First-principles data

BeZnSe2 [P-4m2], +2% uniaxial strain along [001] by B1WC → calculated band-gap energy 3.3 eV
InGa3AlN5 [R3m], -1.6% biaxial strain in the (0001) plane by HSE06 hybrid DFT → calculated band-gap energy 1.9 eV
Ti2InAl [P4/mmm] by HSEsol → calculated band-gap energy 0.0 eV
Sr2NF [Fd-3m, no. 227] by r2SCAN meta-GGA → calculated band-gap energy 1.7 eV
RbGe2N2I3 [Pmmn, no. 59] by HSE03 → calculated band-gap energy 0.0 eV
In2AlGaSe4 [I-42m, no. 121], using the In2AlGaTe4 cell parameters by evGW0@r²SCAN → calculated band-gap energy 1.1 eV
SiO2 [P6322], +2.4% uniaxial strain along [0001] by HSE06 hybrid DFT → calculated band-gap energy 7.3 eV [expt.: unstrained SiO2 (quartz, P3121): band gap = 9.0 eV (approximate)]
AuCu6Ge [P-6m2, no. 187] by r²SCAN-L → calculated band-gap energy 0.0 eV